We ran MEAM (force field) on a (001)-oriented NiPd$_{2}$ surface (I4/mmm, No. 139) (16.3 Å film) and found that its γ$_{surf}$ is 1.65 J m⁻².

When the (110) surface of pyrite-type MgTe2 (Pa-3) (5.0 Å film) is calculated with DFT (r2SCAN), the γ$_{surf}$ is 0.39 J m⁻².

We ran DFT (PBEsol) on a (10$\bar{1}$1)-oriented BaSi$_{2}$ surface (P6/mmm, No. 191) (14.5 Å film) (remark: doubtful: the reference from which the result counts may be unsound) and found that its γ$_{surf}$ is 0.49 J m⁻².

When a (10$\bar{1}$0)-oriented AuMgBa surface (P$\bar{6}$2m, No. 189) (7.0 Å film) is calculated with rMS-RPBEl (remark: doubtful: it includes the strain energy of another functional's geometry), the γ$_{surf}$ is 0.53 J m⁻².

We ran DFT (r2SCAN) on a (11$\bar{2}$0)-oriented SnPdAuAg surface (P3m1, No. 156) (7.7 Å film) and found that its γ$_{surf}$ is 0.68 J m⁻².

When the (11-20) surface of MnFe2Ni (P3m1) (4.9 Å film) is calculated with HSE12s (remark: doubtful: it includes the strain energy of another functional's geometry), the γ$_{surf}$ is 1.04 J m⁻².

When the (100) surface of MgPt5Al2 (I4/mmm) (6.0 Å film) is calculated with DFT (r2SCAN), the γ$_{surf}$ is 1.78 J m⁻².

We ran DFT (PBEsol) on a (100)-oriented TaLa$_{2}$N$_{3}$O surface (Immm, No. 71) (9.9 Å film) and found that its γ$_{surf}$ is 1.30 J m⁻².

We ran DFT (PBEsol) on a (100)-oriented Al$_{2}$ZrSi surface (I4/mmm, No. 139) (9.6 Å film) and found that its γ$_{surf}$ is 1.73 J m⁻².

When the (10-11) surface of Ta3Mo4 (R-3m) (11.4 Å film) is calculated with HISS (remark: doubtful: it includes the strain energy of another functional's geometry), the γ$_{surf}$ is 3.67 J m⁻².

When a (100)-oriented AlZnCa surface (Imm2, No. 44) (9.0 Å film) is calculated with BLYP (remark: doubtful: it includes the strain energy of another functional's geometry), the γ$_{surf}$ is 0.87 J m⁻².

We ran DFT (PBEsol) on a (11$\bar{2}$0)-oriented GaV$_{2}$C surface (R$\bar{3}$m, No. 166) (8.7 Å film) and found that its γ$_{surf}$ is 2.81 J m⁻².

We ran DFT (PBEsol) on a (110)-oriented AgY$_{2}$Mg surface (P4/mmm, No. 123) (5.2 Å film) and found that its γ$_{surf}$ is 1.09 J m⁻².

We ran GAM on the (100) surface of RuB2 (Pmmn) (14.3 Å film) (remark: doubtful: it includes the strain energy of another functional's geometry) and found that its γ$_{surf}$ is 2.72 J m⁻².

We ran DFT (r2SCAN) on a (001)-oriented SnY$_{2}$Te$_{4}$ surface (C2/m, No. 12) (20.3 Å film) and found that its γ$_{surf}$ is 0.89 J m⁻².

When a (101)-oriented Nb$_{3}$Si$_{2}$ surface (P4/mbm, No. 127) (6.2 Å film) is calculated with DFT (r2SCAN), the γ$_{surf}$ is 2.60 J m⁻².